1. BeCaAsF (space group P4/nmm): r2SCAN shifted to the HSE06 gap static index of refraction (electronic only) 2.58, optical dielectric constant 6.63, refractive index at a wavelength of 589 nm 2.78, Δn(λ → ∞) 0.237, refractive-index anisotropy at 589 nm 0.339, energy at which direct absorption first reaches 1 per micrometre 2.77 eV
2. NpRb3S4 (space group P2/c): r2SCAN+rVV10 shifted to the HSE06 gap static index of refraction (electronic only) 2.52, optical dielectric constant 6.34, refractive index at a wavelength of 589 nm 2.30, Δn(λ → ∞) 0.677, refractive-index anisotropy at 589 nm 1.321, energy at which direct absorption first reaches 1 per micrometre 1.20 eV
3. LiTl2V3F12 (space group R-3m): r2SCAN+U shifted to the HSE06 gap static index of refraction (electronic only) 1.60, optical dielectric constant 2.55, refractive index at a wavelength of 589 nm 1.62, Δn(λ → ∞) 0.046, refractive-index anisotropy at 589 nm 0.047, reciprocal dispersive power 41
4. K3Ba2NpS6 (space group C2/m): r2SCAN+rVV10 shifted to the HSE06 gap static index of refraction (electronic only) 2.15, optical dielectric constant 4.61, refractive index at a wavelength of 589 nm 2.40, Δn(λ → ∞) 0.112, refractive-index anisotropy at 589 nm 0.186, energy at which direct absorption first reaches 1 per micrometre 2.18 eV
5. AcAgTeSe (space group R-3m): r2SCAN+rVV10 shifted to the HSE06 gap static index of refraction (electronic only) 2.72, optical dielectric constant 7.38, refractive index at a wavelength of 589 nm 3.04, Δn(λ → ∞) 0.093, refractive-index anisotropy at 589 nm 0.194, energy at which direct absorption first reaches 1 per micrometre 2.38 eV
6. Tl3P11 (space group Cm): r2SCAN+rVV10 shifted to the HSE06 gap static index of refraction (electronic only) 3.64, optical dielectric constant 13.2, refractive index at a wavelength of 589 nm 3.91, Δn(λ → ∞) 0.025, refractive-index anisotropy at 589 nm 0.696, energy at which direct absorption first reaches 1 per micrometre 1.20 eV
7. NbLiSiO5 (space group C2/c): r2SCAN shifted to the HSE06 gap static index of refraction (electronic only) 1.91, optical dielectric constant 3.65, refractive index at a wavelength of 589 nm 1.96, Δn(λ → ∞) 0.118, refractive-index anisotropy at 589 nm 0.134, reciprocal dispersive power 26
8. CuBiSrSe3 (space group P21/m): r2SCAN+rVV10 shifted to the HSE06 gap static index of refraction (electronic only) 2.95, optical dielectric constant 8.68, refractive index at a wavelength of 589 nm 3.35, Δn(λ → ∞) 0.103, refractive-index anisotropy at 589 nm 0.237, energy at which direct absorption first reaches 1 per micrometre 2.22 eV
9. K3Na(SO4)2 (space group P-3m1): r2SCAN shifted to the HSE06 gap static index of refraction (electronic only) 1.54, optical dielectric constant 2.37, refractive index at a wavelength of 589 nm 1.55, Δn(λ → ∞) 0.011, refractive-index anisotropy at 589 nm 0.012, reciprocal dispersive power 86 [experiment: refractive index = 1.491 (glaserite, at 589 nm, in the basal plane), size of the birefringence = 0.006 (glaserite)]
10. alpha-BP3N6: r2SCAN shifted to the HSE06 gap static index of refraction (electronic only) 2.03, optical dielectric constant 4.11, refractive index at a wavelength of 589 nm 2.06, Δn(λ → ∞) 0.053, refractive-index anisotropy at 589 nm 0.055, reciprocal dispersive power 51
11. Tl3Ho2PuS6 (space group C2/m): r2SCAN+rVV10 shifted to the HSE06 gap static index of refraction (electronic only) 2.46, optical dielectric constant 6.05, refractive index at a wavelength of 589 nm 2.58, Δn(λ → ∞) 0.022, refractive-index anisotropy at 589 nm 0.018, energy at which direct absorption first reaches 1 per micrometre 2.61 eV
12. GaPb2NaBr6 (space group R3): r2SCAN+rVV10 shifted to the HSE06 gap static index of refraction (electronic only) 2.12, optical dielectric constant 4.50, refractive index at a wavelength of 589 nm 2.24, Δn(λ → ∞) 0.011, refractive-index anisotropy at 589 nm 0.010, reciprocal dispersive power 13
13. TbNdK2Se4 (space group P2/m): r2SCAN+rVV10 shifted to the HSE06 gap static index of refraction (electronic only) 2.30, optical dielectric constant 5.27, refractive index at a wavelength of 589 nm 2.45, Δn(λ → ∞) 0.137, refractive-index anisotropy at 589 nm 0.192, energy at which direct absorption first reaches 1 per micrometre 3.26 eV
14. Sn2InMnS5 (space group P21): r2SCAN+rVV10 shifted to the HSE06 gap static index of refraction (electronic only) 3.15, optical dielectric constant 9.92, refractive index at a wavelength of 589 nm 3.21, Δn(λ → ∞) 0.222, refractive-index anisotropy at 589 nm 0.110, energy at which direct absorption first reaches 1 per micrometre 0.83 eV
15. NpFr5O6 (space group C2/m): r2SCAN shifted to the HSE06 gap + SOC static index of refraction (electronic only) 1.92, optical dielectric constant 3.67, refractive index at a wavelength of 589 nm 1.96, Δn(λ → ∞) 0.027, refractive-index anisotropy at 589 nm 0.030, reciprocal dispersive power 25
16. CoF2·2H2O (space group P-1): r2SCAN+U+rVV10 shifted to the HSE06 gap static index of refraction (electronic only) 1.51, optical dielectric constant 2.29, refractive index at a wavelength of 589 nm 1.52, Δn(λ → ∞) 0.058, refractive-index anisotropy at 589 nm 0.058, reciprocal dispersive power 76
17. C16H18N2Zn (space group P-1): r2SCAN+rVV10 shifted to the HSE06 gap static index of refraction (electronic only) 1.82, optical dielectric constant 3.32, refractive index at a wavelength of 589 nm 1.92, Δn(λ → ∞) 0.349, refractive-index anisotropy at 589 nm 0.418, energy at which direct absorption first reaches 1 per micrometre 2.64 eV
18. Fe2NaFrCl8 (space group C2/m): r2SCAN+U+rVV10 shifted to the HSE06 gap static index of refraction (electronic only) 1.72, optical dielectric constant 2.96, refractive index at a wavelength of 589 nm 1.77, Δn(λ → ∞) 0.023, refractive-index anisotropy at 589 nm 0.028, reciprocal dispersive power 17
19. CrYSr3O6 (space group R-3c): r2SCAN+U shifted to the HSE06 gap static index of refraction (electronic only) 1.93, optical dielectric constant 3.74, refractive index at a wavelength of 589 nm 1.97, Δn(λ → ∞) 0.086, refractive-index anisotropy at 589 nm 0.096, reciprocal dispersive power 37
20. C14H40N6O16 (space group P-1): r2SCAN+rVV10 shifted to the HSE06 gap static index of refraction (electronic only) 1.56, optical dielectric constant 2.42, refractive index at a wavelength of 589 nm 1.57, Δn(λ → ∞) 0.132, refractive-index anisotropy at 589 nm 0.141, reciprocal dispersive power 62
21. (NH4)2TcCl6 (space group Fm-3m): r2SCAN+rVV10 shifted to the HSE06 gap static index of refraction (electronic only) 1.91, optical dielectric constant 3.66, refractive index at a wavelength of 589 nm 1.98, reciprocal dispersive power 16, energy at which direct absorption first reaches 1 per micrometre 3.46 eV, calculated absorption threshold measured from the band-gap energy 0.40 eV
22. FrIF6 (space group R-3): r2SCAN shifted to the HSE06 gap static index of refraction (electronic only) 1.65, optical dielectric constant 2.73, refractive index at a wavelength of 589 nm 1.68, Δn(λ → ∞) 0.008, refractive-index anisotropy at 589 nm 0.006, reciprocal dispersive power 27
23. ThSe2O6 (space group P21/c): r2SCAN shifted to the HSE06 gap static index of refraction (electronic only) 1.89, optical dielectric constant 3.57, refractive index at a wavelength of 589 nm 1.92, Δn(λ → ∞) 0.080, refractive-index anisotropy at 589 nm 0.086, reciprocal dispersive power 40
24. ScMgRbF6 (space group Imma): r2SCAN shifted to the HSE06 gap static index of refraction (electronic only) 1.40, optical dielectric constant 1.97, refractive index at a wavelength of 589 nm 1.41, Δn(λ → ∞) 0.017, refractive-index anisotropy at 589 nm 0.018, reciprocal dispersive power 89
25. Sb2TeS2 (space group R3m): r2SCAN shifted to the HSE06 gap + SOC static index of refraction (electronic only) 4.74, optical dielectric constant 22.5, refractive index at a wavelength of 589 nm 5.47, Δn(λ → ∞) 0.638, refractive-index anisotropy at 589 nm 0.544, energy at which direct absorption first reaches 1 per micrometre 0.75 eV
26. Rb3FrI4 (space group Cmmm): r2SCAN+rVV10 shifted to the HSE06 gap static index of refraction (electronic only) 1.70, optical dielectric constant 2.91, refractive index at a wavelength of 589 nm 1.74, Δn(λ → ∞) 0.002, refractive-index anisotropy at 589 nm 0.002, reciprocal dispersive power 27
27. AcYGeO5 (space group C2/c): r2SCAN shifted to the HSE06 gap static index of refraction (electronic only) 1.84, optical dielectric constant 3.40, refractive index at a wavelength of 589 nm 1.87, Δn(λ → ∞) 0.075, refractive-index anisotropy at 589 nm 0.079, reciprocal dispersive power 48
28. HfRb2I5Br (space group I4mm): r2SCAN+rVV10 shifted to the HSE06 gap static index of refraction (electronic only) 2.05, optical dielectric constant 4.19, refractive index at a wavelength of 589 nm 2.17, Δn(λ → ∞) 0.025, refractive-index anisotropy at 589 nm 0.032, reciprocal dispersive power 9.8
29. Y2CuO4 (space group Cmce): r2SCAN shifted to the HSE06 gap static index of refraction (electronic only) 2.17, optical dielectric constant 4.70, refractive index at a wavelength of 589 nm 2.30, Δn(λ → ∞) 0.399, refractive-index anisotropy at 589 nm 0.547, reciprocal dispersive power 9.7
30. C4H4N4O8 (space group P-1): r2SCAN+rVV10 shifted to the HSE06 gap static index of refraction (electronic only) 1.69, optical dielectric constant 2.86, refractive index at a wavelength of 589 nm 1.72, Δn(λ → ∞) 0.123, refractive-index anisotropy at 589 nm 0.132, reciprocal dispersive power 35
31. AgSrSeF (space group P4/nmm): r2SCAN shifted to the HSE06 gap static index of refraction (electronic only) 2.30, optical dielectric constant 5.28, refractive index at a wavelength of 589 nm 2.55, Δn(λ → ∞) 0.012, refractive-index anisotropy at 589 nm 0.176, energy at which direct absorption first reaches 1 per micrometre 2.09 eV
32. ordered PbBr0.5Cl1.5 (space group P3m1): r2SCAN+rVV10 shifted to the HSE06 gap static index of refraction (electronic only) 2.07, optical dielectric constant 4.30, refractive index at a wavelength of 589 nm 2.15, Δn(λ → ∞) 0.114, refractive-index anisotropy at 589 nm 0.126, reciprocal dispersive power 19